With B2GP-PLYP-D3(BJ)//ωB97X-D3(BJ), we obtain for the gas-phase ion-pair formation e⁻ + tBu → CMe2⁺ + CH3⁻ + e⁻ (parent molecule: tert-butyl radical) (remark: not checked against measurements) a 0 K thermochemical threshold energy of 11.51 eV.
Calculations on a Zn atom (bonded to 4 O at 1.87 to 2.14 Å) in low-density amorphous InGaZnO₄ (5.24 g/cm³) (melt-quench model no. 3, without defects) with LAK on r²SCAN geometries (remark: such values missed their lab check; a learned potential made the glass) yield a ⁶⁷Zn NMR quadrupolar coupling parameter C_Q of 30.1 MHz.